1. Li4BaBi2 (R-3m), (10-10) surface, 5.6 Å film: r²SCAN (remark: doubtful: the cells may differ in a second way, such as a distortion that only some of them made, so their differences needn't come from the stated change) calculated VBM–CBM gap 0.77 eV
2. BaSrZrMnO6 (F-43m, No. 216): r2SCAN+SOC (remark: not the ground state) calculated VBM–CBM gap 2.19 eV
3. ZrRh3Zn2 (P-3m1): r2SCAN+SOC calculated VBM–CBM gap 0.00 eV
4. Zn2Si2P3Sb (C2): r²SCAN calculated VBM–CBM gap 1.17 eV
5. LaRhNP (P4/nmm, No. 129), (100) surface plane, film thickness 3.9 Å: PBEsol calculated VBM–CBM gap 0.15 eV
6. Ca4Bi4O8ICl3 (Cm, No. 8): HSE06 calculated VBM–CBM gap 4.40 eV
7. Rh5Ni (P4/mmm, No. 123), (110) surface plane, film thickness 5.7 Å: HSE06 calculated VBM–CBM gap 0.00 eV
8. La6AgGa (I4/mmm, No. 139): HSE06 calculated VBM–CBM gap 0.00 eV
9. Pt8Ag (I4/mmm), (100) surface, 20.2 Å film: r²SCAN calculated VBM–CBM gap 0.00 eV
10. Ca2CdI6 (C2/m, No. 12), nanosheet, 3 layers thick: HISS calculated VBM–CBM gap 4.06 eV
11. SnGe2Si3N8 (Cc, No. 9): GW (G0W0 from PBEsol) calculated VBM–CBM gap 4.27 eV
12. LaIrIn2 (Cmcm, No. 63), (010) surface plane, film thickness 5.1 Å: HSE06 calculated VBM–CBM gap 0.00 eV
13. Sc4PdZnGa2, thin film exposing the (11-20) face, roughly 9 Å in thickness, a {110} face of the cubic parent, outermost gallium substituted with tin: vdW-DF3-opt1 calculated VBM–CBM gap 0.00 eV
14. Sc4AgAuHgAl (C2/m, No. 12): HSE12 calculated VBM–CBM gap 0.00 eV
15. Nb2VSi2 (P4/mbm, No. 127), (101) surface plane, film thickness 12.4 Å: HSE06 calculated VBM–CBM gap 0.00 eV
16. Al3InSe10 (P1, No. 1): HSE06+D3 calculated VBM–CBM gap 2.39 eV